Simulation summary

compound & space group & functional & result \\
\hline
Li$_{2}$SrGeTe$_{4}$ & I$\bar{4}$2m, no. 121 & r2SCAN+rVV10 shifted to the HSE06 gap & n(E ⊥ c) at 589 nm 3.06; c-axis refractive index at 589 nm 2.93 \\
Eu$_{5}$Sn$_{2}$As$_{6}$ & Pbam, no. 55 & r2SCAN+rVV10 & R at λ = 450 nm 38 %; R at λ = 550 nm 35 %; R at λ = 633 nm 35 %; R at λ = 650 nm 35 % \\
ScCrPt$_{6}$ & P4/mmm, no. 123 & DFT-r2SCAN & Sc-site V$_{zz}$ -0.31 ×10²¹ V/m²; η$_{Q}$(Sc) 0.00; magnitude of the Sc quadrupole coupling constant 1.62 MHz; highest pure quadrupole resonance frequency of scandium 0.348 MHz; Cr-site V$_{zz}$ -1.55 ×10²¹ V/m²; η$_{Q}$(Cr) 0.00 \\
SrCu2P2 & I4/mmm & DFT-r2SCAN & lightness in the CIE L*a*b* color space 72; CIE a* -1; colour coordinate b* 2; CIELAB chroma C* 2 \\
Lu$_{2}$Pd$_{2}$In & P4/mbm, no. 127 & DFT-r2SCAN & density of electronic states at ε$_{F}$ 0.45 per eV per atom \\
Ti$_{4}$C$_{2}$BiAs & P$\bar{6}$m2, no. 187 & DFT-r2SCAN & Fermi-level DOS projected onto Ti 3d orbitals (per eV per Ti atom) 0.79; Fermi-level DOS projected onto C 2p orbitals (per eV per C atom) 0.058; Fermi-level DOS projected onto Bi 6s orbitals (per eV per Bi atom) 0.046; Fermi-level DOS projected onto Bi 6p orbitals (per eV per Bi atom) 0.39; Fermi-level DOS projected onto As 4s orbitals (per eV per As atom) 0.008; Fermi-level DOS projected onto As 4p orbitals (per eV per As atom) 0.22 \\
CaTi(SO$_{4}$)$_{3}$ & R3c, no. 161 & r2SCAN with spin–orbit coupling & spin-splitting energy ΔE (VB) 0.00 meV; magnitude of the conduction-band spin splitting 0.00 meV \\
CsNiNbO$_{2}$F$_{4}$ & C2, no. 5 & r2SCAN+U & Ni-site V$_{zz}$ 5.39 ×10²¹ V/m²; η$_{Q}$(Ni) 0.05; magnitude of the Ni quadrupole coupling constant 21.1 MHz; highest pure quadrupole resonance frequency of nickel 10.6 MHz; Nb-site V$_{zz}$ 13.7 ×10²¹ V/m²; η$_{Q}$(Nb) 0.68 \\